Simulation summary

Crystal & Case & Method & Remark & Calculated bandgap [eV] \\
\hline
perovskite SrTiO3 with 1 La for Sr and 1 Al for Ti in 4 formula units & lowest arrangement found, (001) film at -3% biaxial strain, space group P2 & DD-PBE0 on r2SCAN+rVV10 geometries & not checked against measurements; for one orientation of the dopants & 3.68 \\